Q: What does transition-state theory on optB88-vdW//r²SCAN+rVV10 give for the reaction O-H* + Ru(EtCp)2 → O-Ru(EtCp)* + EtCpH (Ru(EtCp)2 = bis(ethylcyclopentadienyl)ruthenium) at a full inhibitor layer of butyl(dimethylamino)dimethylsilane (bound by SiMe2(nBu)(NMe2) + H* → SiC6H15* + C2H7N; 2.1 per nm²), less one molecule per cell, on amorphous SiO2 with 4.1×10¹⁴ OH/cm² (supercell area 1.45 nm², p_gas = 10 Pa) (remark: not checked against measurements; one patch of a glass that a learned potential made; the separated products may be too high; the slab has a lower form; with estimated vibrations)?
A: The Arrhenius-form activation energy for release of the gaseous product from the surface at 250 °C is 1.44 eV and the log10(k_des/s⁻¹) of the gaseous product at 250 °C is 3.0.